Nb2ReOs (space group Fm-3m)
functional: PBE0
magnetic moment: 0.00 μB per atom